Simulation summary

clean Ru(0001) compared with amorphous SiO2 with an OH density of 4.1 nm⁻², initial uptake of bis(ethylbenzene)molybdenum with no inhibitor, p_precursor = 10 Pa
functional: transition-state theory on rev-vdW-DF2//r2SCAN+rVV10 (no better than guessing on published processes)
remark: this method missed its lab check on sticking probabilities; first steps on ideal surfaces, not a film's selectivity; one patch of a glass that a learned potential made; the limits are for a further step that takes 1 s or no time; the slab has a lower form; this approach missed its lab check on selectivity; uptake on Ru(0001) may be too high; uptake on SiO2 is rough
log10 uptake-rate ratio, Ru(0001) over SiO2, at 150 °C (lower bound): 6.5
log10 uptake-rate ratio, Ru(0001) over SiO2, at 250 °C (lower bound): 6.4
log10 uptake-rate ratio, Ru(0001) over SiO2, at 350 °C (lower bound): 6.3
upper limit of the log10 uptake-rate ratio Ru(0001)/SiO2 at 150 °C: 8.9
upper limit of the log10 uptake-rate ratio Ru(0001)/SiO2 at 250 °C: 10.9
upper limit of the log10 uptake-rate ratio Ru(0001)/SiO2 at 350 °C: 12.3

dissociation of cyclo[CH2CH2CHCHCH]* into CpH* and H* on the Mo(111) surface
functional: harmonic transition-state theory on rev-vdW-DF2
remark: this method missed its lab check on barriers
log10 kf(200 °C) in s⁻¹: 11.8
log10 kf(300 °C) in s⁻¹: 12.1
log10 kf(400 °C) in s⁻¹: 12.2
log10 of the reverse rate constant in s⁻¹ at 300 °C, per site at unit coverages: 8.3